At the HISS+SOC level, the (110) face of NbNi [#123] (3.8 Å thick film) (remark: doubtful: it includes the strain energy of another functional's geometry) shows a surface energy of 2.3 J/m^2. According to HSE06 hybrid DFT, a neutral In vacancy in Sc3In2AlN6 [P2/m] (24-atom cell, from the pure elements) (remark: doubtful: it includes the strain energy of another functional's geometry) has a defect formation energy of 5.3 eV. According to r2SCAN meta-GGA, the (010) face of Zr₄Co [#72] (12.6 Å thick film) has a surface energy of 1.6 J/m^2. According to DFT-LDA, Rb₂MgCl₂I₂ [#139] has a theoretical largest gap near EF of 3.240 eV and a theoretical HOMO-LUMO energy gap ΔEHL of 3.240 eV. According to OFR2, Hf6CrPb2 [P-62m] has a mean atomic volume of 21 Å^3/atom. At the r2SCAN+rVV10 level, the (110) face of CrPt₅ [#123] (7.7 Å thick film) (remark: doubtful: it includes the strain energy of another functional's geometry) shows a surface energy of 2.4 J/m^2. According to HSE06+D3(BJ), a neutral H interstitial in CdSnS2 [P4/mmm] (32-atom cell, from the pure elements) (remark: doubtful: it includes the strain energy of another functional's geometry) has a defect formation energy of 1.0 eV. According to r2SCAN meta-GGA, O_N (next to 4 V and 2 W) in V₂W₂CN₃ [#42] (1/9 substitution) has an energy of substitution of -0.6 eV.